formula & space group & case & theory & surface energy σ [J/m^2] & observed \\
\hline
MnCu4In & P63mc, #186 & (10-12) face & r²SCAN & 1.6 & - \\
yttrium indium oxide & I212121, #24 & (1 1 1) face & r²SCAN & 1.0 & - \\
KLa2NbO6 & C2/m, #12 & (1 1 2) face & r²SCAN & 0.7 & - \\
iron diboride & Pnma, #62 & (1 0 0) face, NSP calculation & r²SCAN & 2.9 & - \\
face-centered cubic platinum & - & (2 1 1) face & r²SCAN & 1.9 & Pt (Fm-3m): mean surface energy 2.28 J/m² (polycrystal) \\
SrSc2O2 & I4/mmm, #139 & (1 0 7) face & r2SCAN+rVV10 & 0.9 & - \\
Hf4Al5 & I4/mmm, #139 & (3 0 1) face & r²SCAN & 1.8 & - \\
Sr3AgZn & P21/m & (101) surface & PBEsol & 0.5 & - \\
lanthanum stannate & P-1, #2 & (1 0 -1) face & r²SCAN & 0.9 & - \\
HgBi2 & P-3m1, #164 & (11-20) face & r²SCAN & 0.3 & - \\
actinium oxyfluoride & F-43m, #216 & (3 3 1) face & r²SCAN & 0.8 & - \\
BaCa2P2 & P-3m1, #164 & (10-12) face & r2SCAN+rVV10 & 0.7 & - \\